First-principles data

r2SCAN run on Mn substituting for Ru at the Σ3 (112)[1-10] symmetric tilt grain boundary in CsCl-type RuAl, one solute atom per 0.87 nm² (remark: not checked against measurements; the host has moments that may be an artifact) finished: segregation energy from a substitutional site in bulk RuAl (negative if bound) (most stable site) = -0.29 eV